- TaTiC2 (P4/mmm), +2.4% uniaxial strain along [100]: DFT (PBEsol) N(E) within ~0.2 eV of E_F 0.299 states/eV per atom, average band velocity magnitude at E_F 6.914 10⁵ m/s, strain energy 8.867 meV atom⁻¹, longitudinal stress in uniaxial tension (+) or compression (−) 11.53 GPa
- Pt2SSe3 (P3m1): PBE+D3(BJ) (remark: doubtful) N(E) within ~0.2 eV of E_F 0.197 states/eV per atom
- tetragonal ordered GaTe₀.₆S₀.₄ (I4/mmm, no. 139): DFT (PBEsol) N(E) within ~0.2 eV of E_F 0.348 states/eV per atom
- L12 Pt₃Ti, +1.2% biaxial strain parallel to (001): AM05 N(E) within ~0.2 eV of E_F 0.391 states/eV per atom, average band velocity magnitude at E_F 2.706 10⁵ m/s, strain energy 4.434 meV atom⁻¹, average in-plane normal stress (+ tensile, − compressive) 3.941 GPa
- tetragonal BN₂Sc (P4/mmm, no. 123): PW91 (remark: doubtful) N(E) within ~0.2 eV of E_F 0.163 states/eV per atom
- TaNbMo2 (Pmmm), +1.5% shear strain between [010] and [001]: DFT (PBEsol) N(E) within ~0.2 eV of E_F 0.645 states/eV per atom, average band velocity magnitude at E_F 6.863 10⁵ m/s, strain energy 1.218 meV atom⁻¹, τ 1.641 GPa
- Co2Au2In3Al3 (Pm), +1.2% biaxial strain in the (001) plane: DFT-LDA (remark: doubtful) N(E) within ~0.2 eV of E_F 0.343 states/eV per atom
- orthorhombic CrGeTe₂ (Pnnm, no. 58): BLYP N(E) within ~0.2 eV of E_F 0.247 states/eV per atom, degree of spin polarisation around E_F 99.09 %, maximum local spin moment 3.815 Bohr magnetons
- rocksalt indium monoantimonide, +1% biaxial strain parallel to (001): DFT (PBEsol) N(E) within ~0.2 eV of E_F 0.628 states/eV per atom, average band velocity magnitude at E_F 10.05 10⁵ m/s, strain energy 2.129 meV atom⁻¹, average in-plane normal stress (+ tensile, − compressive) 1.172 GPa
- hexagonal Ga₂La (P6/mmm, no. 191): MS2 N(E) within ~0.2 eV of E_F 0.516 states/eV per atom, average band velocity magnitude at E_F 4.930 10⁵ m/s
- orthorhombic CuNi₂Sn (Ama2, no. 40), +1% biaxial strain parallel to (001): LDA (VWN) N(E) within ~0.2 eV of E_F 0.592 states/eV per atom
- Hf2Zr3N5 (R-3m), +1.2% uniaxial strain along [1-100]: DFT (PBEsol) N(E) within ~0.2 eV of E_F 0.341 states/eV per atom, strain energy 1.730 meV atom⁻¹, longitudinal stress in uniaxial tension (+) or compression (−) 4.170 GPa
- trigonal AlGa₃N₃Sb (P3m1, no. 156): TPSS N(E) within ~0.2 eV of E_F 0.153 states/eV per atom
- L21 AlRu₂Ti: DFT-LDA N(E) within ~0.2 eV of E_F 0.875 states/eV per atom, average band velocity magnitude at E_F 3.408 10⁵ m/s
- potarite (HgPd), +4.5% biaxial strain parallel to (001): WC N(E) within ~0.2 eV of E_F 0.418 states/eV per atom, average band velocity magnitude at E_F 7.861 10⁵ m/s, average in-plane normal stress (+ tensile, − compressive) 1.208 GPa
- trigonal NiPtS₂ (P3̄m1, no. 164): DFT (PBEsol) N(E) within ~0.2 eV of E_F 0.558 states/eV per atom, average band velocity magnitude at E_F 3.459 10⁵ m/s
- hexagonal platinum monogermanide (P6₃/mmc, no. 194): MS2 N(E) within ~0.2 eV of E_F 0.453 states/eV per atom, average band velocity magnitude at E_F 7.878 10⁵ m/s
- D022 tantalum trialuminide, -1% uniaxial strain parallel to [110]: rev-vdW-DF2 N(E) within ~0.2 eV of E_F 0.151 states/eV per atom, average band velocity magnitude at E_F 3.499 10⁵ m/s
- orthorhombic CoPtSi₂ (Pmc2₁, no. 26): vdW-DF-cx N(E) within ~0.2 eV of E_F 0.226 states/eV per atom
- monoclinic S₅TaV (Pm, no. 6), at p = 10 GPa: DFT (PBE) N(E) within ~0.2 eV of E_F 0.520 states/eV per atom
- rhombohedral AlCu (R3̄m, no. 166), +0.5% biaxial strain parallel to (101̄0): DFT-LDA N(E) within ~0.2 eV of E_F 0.317 states/eV per atom
- tetragonal AlHf₂Ni₂ (P4/mbm, no. 127), +1.6% biaxial strain parallel to (001): DFT (PBEsol) N(E) within ~0.2 eV of E_F 0.602 states/eV per atom
- Ta3W4Ag (Pm), -0.5% uniaxial strain along [010]: DFT (PBEsol) N(E) within ~0.2 eV of E_F 0.719 states/eV per atom
- orthorhombic CuNiZn₂ (Pmmm, no. 47), +2.4% biaxial strain parallel to (010): r2SCAN meta-GGA N(E) within ~0.2 eV of E_F 0.377 states/eV per atom, average band velocity magnitude at E_F 7.093 10⁵ m/s, strain energy 1.865 meV atom⁻¹, average in-plane normal stress (+ tensile, − compressive) 0.399 GPa
- Ba2SnPbO6 (P4/mmm), -2% biaxial strain in the (100) plane: PBE+D3(BJ) (remark: doubtful) N(E) within ~0.2 eV of E_F 0.021 states/eV per atom
- 2H-niobium(IV) selenide: rVV10 N(E) within ~0.2 eV of E_F 1.012 states/eV per atom, Hill shear modulus 18.58 GPa, isotropic Young's modulus in the Voigt–Reuss–Hill (VRH) scheme 49.09 GPa, C11 131.2 GPa, C12 46.99 GPa, C13 13.85 GPa; vs lab value: C11 = 106 GPa, C12 = 14 GPa, C13 = 31 GPa
- MoGaAs (I4mm), +1.6% biaxial strain in the (110) plane, other dimensions held: DFT-LDA N(E) within ~0.2 eV of E_F 0.248 states/eV per atom, average band velocity magnitude at E_F 3.608 10⁵ m/s, strain energy 10.10 meV atom⁻¹, average in-plane normal stress (+ tensile, − compressive) 6.507 GPa
- orthorhombic Be₃CuO₄ (Amm2, no. 38): PBE+U N(E) within ~0.2 eV of E_F 0.099 states/eV per atom, degree of spin polarisation around E_F -77.96 %, maximum local spin moment 0.609 Bohr magnetons
- hexagonal strontium (P6₃/mmc, no. 194): RPBE N(E) within ~0.2 eV of E_F 1.300 states/eV per atom, average band velocity magnitude at E_F 2.462 10⁵ m/s
- trigonal Cu₂MgO₄Si (P3̄m1, no. 164): rVV10 (remark: doubtful) N(E) within ~0.2 eV of E_F 0.349 states/eV per atom
- hexagonal CdN₂Si (P6̄m2, no. 187), in the HgSiN₂ lattice: optB86b-vdW N(E) within ~0.2 eV of E_F 0.525 states/eV per atom, average band velocity magnitude at E_F 3.591 10⁵ m/s
- tetragonal AlLa₂O₆Ru (P4/mmm, no. 123): RPBE N(E) within ~0.2 eV of E_F 0.279 states/eV per atom